Computed values

Task: estimate the r2SCAN result for Ca3LaRh4Sn8 in Cm (P = 3 GPa).
Answer: maximum first-shell La–neighbour separation r_max 3.524 Å and relative volume variation -3.627 %

Q: What does HSE06+D3(BJ) give for Hf3S4SeTe in P3m1 (+1.6% biaxial strain in (0001), no Poisson relaxation)?
A: The density of electronic states g(E) within roughly 0.2 eV on either side of the Fermi level is 0.127 states/eV per atom.

Task: estimate the r²SCAN+rVV10 result for MgS in P63mc (started as P63mc) (remark: doubtful: it includes the strain energy of another functional's geometry).
Answer: E_f -1.69 eV per atom
Measurements on MgS (Fm-3m) find a formation enthalpy of -346 kJ/mol (298.15 K).

Q: What does PBEsol give for V3Rh3Co2 in Immm (P = 4 GPa)?
A: The magnetic moment per atom is 0.08 μ_B/atom.